Simulation summary

According to HISS, the Ir interstitial (Ir_i) in monoclinic hafnium oxide [P2_1/c, No. 14] (spin-polarized, total moment 1 μB at charge state 0 and 0 μB at charge state -1, not the lowest-energy structure but a metastable one at charge state 0) (remark: one charge is never the lowest (negative U); such barriers missed their lab check, and real ones can be far lower) has a classical barrier for electron capture at charge state 0 (configuration-coordinate diagram) of 0.30 eV and a Marcus electron-capture barrier, q = 0 of 0.33 eV.